Simulation summary

Compound & Symmetry & System & experiment & Theory & Remark & Result \\
\hline
Ta$_{5}$As$_{4}$(110) slab & #87 & film 20.8 angstroms in thickness & - & r²SCAN & doubtful: it includes the strain energy of another functional's geometry & surface energy σ 1.06 J m-2 \\
rock-salt TaC & Fm-3m & (110) surface, 7.9 Å film & TaC (phase not stated): mean surface energy = 1.29 J/m² (1373 K) & GGA-PBE & - & surface energy σ 3.26 J m-2 \\
rock-salt RbH & Fm-3m & neutral H vacancy, 32-atom cell, H-rich & - & r²SCAN & - & energy of formation 0.99 eV \\
MnP-type tungsten phosphide(100) slab & - & film 8.6 angstroms in thickness & - & GGA-PBE & - & mean nearest-neighbour distance 2.451 Å; vertical distance between the film's topmost and bottommost nuclei 7.494 Å; shortest interatomic distance d$_{min}$ 2.420 Å \\
TaNb$_{2}$N$_{3}$(10-10) slab & #189 & film 13.4 angstroms in thickness & - & GGA-PBE & - & surface energy σ 2.57 J m-2 \\
karrooite (magnesium dititanate) & - & (001) surface, film 15.2 angstroms in thickness & - & LDA & - & E$_{vac}$ − E$_{CBM}$ 4.41 eV \\
InAlAsBi(11-20) slab & #160 & film 6.7 angstroms in thickness & - & r²SCAN & - & E$_{vac}$ − E$_{CBM}$ 4.43 eV \\
Cd$_{5}$S$_{4}$Se(11-20) slab & #160 & film 6.2 angstroms in thickness & - & r²SCAN & - & E$_{vac}$ − E$_{CBM}$ 3.96 eV \\
ZnTe & F-43m & - & band gap = 2.25 eV (zinc blende) & GGA-PBEsol & - & calculated band gap 1.41 eV \\
VMoN$_{2}$ & #194 & - & - & GGA-PBE & - & a 2.794 Å; c 11.03 Å \\
silver(11-20) slab & #166 & film 4.3 angstroms in thickness & - & LDA & - & electronic density of states near the Fermi level (within about 0.2 eV) 0.246 states/eV per atom \\
WSeTe & #186 & 2D form, 1 monolayer & - & HSEsol & doubtful & E$_{vac}$ − E$_{CBM}$ 3.08 eV \\
TiSn$_{2}$Se$_{6}$ & #12 & 2D form, 2 ML & - & r²SCAN+rVV10 & - & WF 5.85 eV \\
GaAl3As2P2 & Pm & - & - & MS2 & doubtful: it includes the strain energy of another functional's geometry & ΔE$_{f}$ -0.59 eV per atom \\
MoSeTe & #186 & 2D form, 2 ML & - & r²SCAN+rVV10 & doubtful & VBM depth below vacuum 5.75 eV \\
W$_{2}$MoS$_{5}$Te & #8 & 2D form, 2 ML & - & GLLB-SC & - & directional harmonic mean hole mass ⟨1/m$_{h}$*⟩⁻¹ 1.397 mₑ \\